Calculated properties

[r²SCAN] tetragonal (P42/nmc) Hf0.5Zr0.5O2 with Ni on 6.25% of the cation sites and compensating vacancies on 3.12% of the O sites, stress-free, one quasi-random Hf15Zr15Ni2O62 cell (remark: the same calculation in r2SCAN+rVV10 missed its lab check; the tetragonal cell has distorted in this method): energy relative to the polar o-phase (Pca2_1) = 6.0 meV per formula unit
[HSE06 on r2SCAN+rVV10 geometries] Pb-doped tetragonal (P42/nmc) HfO₂ with Pb on 6.25% of cation sites and compensating vacancies on 3.12% of O sites, relaxed lattice parameters and positions (zero stress), one Hf₃₀Pb₂O₆₂ SQS, no configurational averaging (remark: the same calculation in r2SCAN+rVV10 missed its lab check; the tetragonal cell is distorted, and is tetragonal only on average): energy relative to the polar o-phase (Pca2_1) = 12.1 meV per formula unit
[DFT-LDA] tetragonal P42/nmc Hf₀.₅Zr₀.₅O₂ with Lu and Ta substituting 3.12% and 3.12% of the cations, respectively, relaxed lattice parameters and positions (zero stress), one Hf₁₅Zr₁₅LuTaO₆₄ SQS, no configurational averaging (remark: the same calculation in r2SCAN+rVV10 missed its lab check): energy relative to the polar o-phase (Pca2_1) = 38.0 meV per formula unit
[r²SCAN] O-deficient Ge-doped monoclinic Hf₀.₅Zr₀.₅O₂ (P21/c), 6.25% of cations replaced by Ge and 1.56% of O sites vacant without charge compensation, relaxed lattice parameters and positions (zero stress), one Hf₁₅Zr₁₅Ge₂O₆₃ SQS, no configurational averaging (remark: not checked against measurements): energy relative to the polar o-phase (Pca2_1) = -47.3 meV per formula unit